Computed values

Calculations on NiI3 (P321, trigonal) with PBEsol yield an E_f of -0.21 eV atom⁻¹.

With PET-OMAD-S (machine-learned potential), we obtain for the (10-11) surface of Nb7Ir6 (R-3m) (4.5 Å film) a surface energy per unit area of 2.79 J m⁻².

With MS-PBEl, we obtain for an Au dopant on an Ag site (AuAg) in Ba3MgAg2 (P4/mmm, tetragonal) (sublattice concentration 1/8) a density of states within about 0.4 eV of the Fermi energy of 0.873 states/eV per atom.

Calculations on a (100)-oriented surface of Mo2BC (Cmcm, orthorhombic) (7.7 Å thin film) with r2SCAN+SOC yield a density of states within about 0.2 eV of the Fermi energy of 0.504 states/eV per atom.

Calculations on a Na dopant on a Zr site (NaZr) (13-fold site) in Zr6CoSn2 (P-62m, hexagonal) (sublattice concentration 1/18) with r2SCAN yield a cell parameter a of 7.992 Å, a unit-cell edge length c of 3.499 Å, a doped-site bond distance d_avg, averaged over the 13 nearest neighbours of 3.266 Å and a relative change in volume per atom of 0.627 %.

Calculations on Fe3Ni7 (C2/m, monoclinic) with EAM (force field) yield a volume per atom of 10.4 Å³ per atom.

With r2SCAN, we obtain for a neutral vacancy on the In sublattice (VIn) in YSc2InN4 (Cmmm, orthorhombic) (32-atom supercell, elemental reference states) a formation energy of 5.85 eV.

Calculations on a neutral vacancy on the Pd sublattice (VPd) (site 1 of 4) in TaPd9Zn2 (P4/mmm, tetragonal) (48-atom supercell, elemental reference states) with r2SCAN yield a formation energy of 1.79 eV.